Calculated properties

Calculations on initially clean Rh(111) after adsorption of 5.4 Cl atoms per nm² (surface area of 0.75 nm² per cell) with r2SCAN+rVV10 (remark: r2SCAN+rVV10's magnetism here may be an artefact) yield a mean Bader charge (added Cl bonded to 3 Rh, in an fcc hollow) of -0.41 e and a mean Cl-Rh bond length (added Cl bonded to 3 Rh, in an fcc hollow) of 2.444 Å. With r2SCAN+rVV10, we obtain for HCl-covered hexagonal La₂O₃(0001) (11.6 HCl per nm², starting from the bare surface) (surface area of 1.20 nm² per cell) (remark: a rebuilt layer, which a real surface needn't reach) a mean Bader charge (added H bonded to 1 O) of 0.57 e and a mean H-O bond length (added H bonded to 1 O) of 0.971 Å. With r2SCAN+rVV10, we obtain for hydroxylated bixbyite Y2O3(111), with 3.1 bridging OH per nm², after replacing 1.0 OH per nm² by Br (1.94 nm² cell) a mean Bader charge (added Br bonded to 3 Y) of -0.80 e and a mean Br-Y bond length (added Br bonded to 3 Y) of 3.087 Å.